First-principles data

- β-Si3N4(10-10) with 4.5 NH2 and 4.5 NH per nm², surface N atom (bonded to H and Si, and to Hf of the adsorbate; donating an H bond to N; level with the adsorbate-free surface's top heavy atom) beside the adsorbed product of the step N-H* + HfCl4 → N-HfCl3* + HCl, coverage 0.76 per nm²: HSE06 ΔSCF on r2SCAN+rVV10 geometries (remark: its lab check passed, but had no case like this; the product may have lower forms) N 1s binding energy (referenced to the vacuum level of the adsorbate-free surface, calibrated to one measured line) 401.10 eV, E_B(N 1s) − E_B(substrate N 1s) -0.30 eV
- amorphous SiO2 with a surface OH density of 4.1 nm⁻², N atom (in a molecule with no bond to the surface; bonded to 2 C and Si; accepting an H bond from O; one of 2 alike) of intact adsorbed SiMe2(NMe2)2, surface concentration Γ = 0.69 nm⁻²: PBEsol ΔSCF on r2SCAN+rVV10 geometries (remark: its lab check passed, but had no case like this; one small patch, and a learned potential made the glass; the surface is metastable, as it has a lower form) N 1s binding energy (referenced to the vacuum level of the adsorbate-free surface, calibrated to one measured line) 404.81 eV
- bare Ru(0001) slab, N atom (bonded to 2 C and Al, and to Ru of the surface; one of 3 alike) of intact adsorbed Al(NMe2)3, surface concentration Γ = 0.99 nm⁻²: RPBE ΔSCF on r2SCAN+rVV10 geometries (remark: its lab check passed, but had no case like this) N 1s core-level binding energy (CLBE, Fermi-level reference, aligned to one measured peak) 398.72 eV
- surface-hydroxylated m-HfO2(-111) (2.3 OH_t and 2.3 OH_br per nm²), N atom (in C9H24HfN3O3; bonded to 2 C and Hf) of the adsorbed product of the step O-Hf(NEtMe)3* + O3 → O-Hf(NEtMe)2(NMeCHMe-OOOH)* (earlier: Hf(NEtMe)4 binds at O-H and loses NEtMe as HNEtMe), surface concentration Γ = 0.76 nm⁻²: r2SCAN ΔSCF on r2SCAN+rVV10 geometries (remark: its lab check passed, but had no case like this; the product may have lower forms) N 1s binding energy (referenced to the vacuum level of the adsorbate-free surface, calibrated to one measured line) 402.66 eV